F-43m ZnTe(110) on Pm-3m BaSnO3(110), fit 2 | r2SCAN+rVV10 with HSE06 band edges | valence-band offset (film minus the substrate): 3.02 eV | conduction-band offset (film minus the substrate): 2.47 eV
I41/a BaAu2O4(110) on Pm-3m RbAu(110) | r2SCAN+rVV10 with HSE06 band edges | valence-band offset (film minus the substrate): -0.900 eV | conduction-band offset (film minus the substrate): 1.92 eV
Bi₂Se₃O₁₀(100) (C2/c)/germanium telluride (111) (Fm3̄m) interface | r2SCAN+rVV10 with HSE06 band edges | valence-band offset (film minus the substrate): -4.34 eV | conduction-band offset (film minus the substrate): 0.0699 eV
magnesium antimonide (101̄1) (P3̄m1)/Cu₂CdGeTe₄(001) (I4̄2m) interface | r2SCAN+rVV10 with HSE06 band edges | valence-band offset (film minus the substrate): 0.465 eV | conduction-band offset (film minus the substrate): 0.458 eV
P6322 BaAl2O4(0001) on P-3m1 Ge2As2Te5(0001) | r2SCAN+rVV10 with HSE06 band edges | valence-band offset (film minus the substrate): -2.09 eV | conduction-band offset (film minus the substrate): 3.09 eV
P63/mmc MoSe2(0001) on Pnma LaYO3(100) | r2SCAN+rVV10 with HSE06 band edges | valence-band offset (film minus the substrate): 1.20 eV | conduction-band offset (film minus the substrate): -3.75 eV
zinc selenide (100) (F4̄3m)/nickel oxide (100) (Fm3̄m) interface | r2SCAN+rVV10 with HSE06 band edges | valence-band offset (film minus the substrate): 0.807 eV | conduction-band offset (film minus the substrate): -1.48 eV
I4mm Pb2ZrTiO6(110) [perovskite (100)] on R-3m NaHoS2(10-14) | r2SCAN+rVV10 with HSE06 band edges (remark: 4f levels left out) | valence-band offset (film minus the substrate): -1.14 eV
SrZn₂As₂(0001) (P3̄m1)/molybdenum ditelluride (0001) (P6₃/mmc) interface | r2SCAN+rVV10 with HSE06 band edges | valence-band offset (film minus the substrate): 0.784 eV | conduction-band offset (film minus the substrate): 0.663 eV
PrSF(001) (P4/nmm)/tungsten disulfide (0001) (P6₃/mmc) interface | r2SCAN+rVV10 with HSE06 band edges (remark: 4f levels left out) | valence-band offset (film minus the substrate): -1.58 eV | conduction-band offset (film minus the substrate): -1.00 eV
KLaO₂(0001) (R3̄m)/magnesium silicon nitride (100) (Pna2₁) interface | r2SCAN+rVV10 with HSE06 band edges | valence-band offset (film minus the substrate): 2.81 eV | conduction-band offset (film minus the substrate): 2.35 eV
xenon(100) (Fm3̄m)/Ba₂ZnAs₂(010) (Ibam) interface | r2SCAN+rVV10 with HSE06 band edges | valence-band offset (film minus the substrate): -5.32 eV | conduction-band offset (film minus the substrate): 0.533 eV
AlGaN₂(100) (Pmc2₁) [wurtzite (11-20)]/lanthanum tantalate (001) (P2₁/c) interface | r2SCAN+rVV10 with HSE06 band edges | valence-band offset (film minus the substrate): 1.86 eV | conduction-band offset (film minus the substrate): 1.25 eV
P-3m1 SrMg2N2(10-11) on P63/mmc BN(0001) | r2SCAN+rVV10 with HSE06 band edges | valence-band offset (film minus the substrate): 3.54 eV | conduction-band offset (film minus the substrate): 0.971 eV
P63mc CdS(11-20) on P41212 SiO2(100), fit 2 | r2SCAN+rVV10 with HSE06 band edges | valence-band offset (film minus the substrate): 2.22 eV | conduction-band offset (film minus the substrate): -3.14 eV
neodymium nitride (100) (Fm3̄m)/germanium(100) (Fd3̄m) interface | r2SCAN+rVV10 with HSE06 band edges (remark: 4f levels left out) | valence-band offset (film minus the substrate): -0.365 eV | conduction-band offset (film minus the substrate): -0.541 eV
Fm-3m Li2S(110) on I-42d CuInSe2(110) | r2SCAN+rVV10 with HSE06 band edges | valence-band offset (film minus the substrate): -1.78 eV | conduction-band offset (film minus the substrate): 1.81 eV
Fm-3m BaSe(100) on Fm-3m SrTe(100) | r2SCAN+rVV10 with HSE06 band edges | valence-band offset (film minus the substrate): -0.869 eV | conduction-band offset (film minus the substrate): -0.400 eV
SrBi₂O₄(100) (C2/m)/neodymium aluminate (112̄0) (R3̄c) interface | r2SCAN+rVV10 with HSE06 band edges (remark: 4f levels left out) | valence-band offset (film minus the substrate): 1.53 eV | conduction-band offset (film minus the substrate): -0.615 eV
lithium bromide (110) (Fm3̄m)/copper gallium sulfide (101) (I4̄2d) interface, fit 2 | r2SCAN+rVV10 with HSE06 band edges | valence-band offset (film minus the substrate): -2.32 eV | conduction-band offset (film minus the substrate): 1.63 eV
BiGaO₃(001) (Pcca)/titanium dioxide (112) (I4₁/amd) interface | r2SCAN+rVV10 with HSE06 band edges | valence-band offset (film minus the substrate): 1.10 eV | conduction-band offset (film minus the substrate): 0.446 eV
barium sulfide (100) (Fm3̄m)/zirconia(001) (P4₂/nmc) interface | r2SCAN+rVV10 with HSE06 band edges | valence-band offset (film minus the substrate): 2.75 eV | conduction-band offset (film minus the substrate): 0.121 eV
strontium titanate (110) (Pm3̄m)/antimony telluride (0001) (R3̄m) interface | r2SCAN+rVV10 with HSE06 band edges | valence-band offset (film minus the substrate): -2.86 eV | conduction-band offset (film minus the substrate): 0.265 eV
beryllium telluride (110) (F4̄3m)/calcium pyrovanadate (001) (P1̄) interface | r2SCAN+rVV10 with HSE06 band edges | valence-band offset (film minus the substrate): 3.63 eV | conduction-band offset (film minus the substrate): 1.51 eV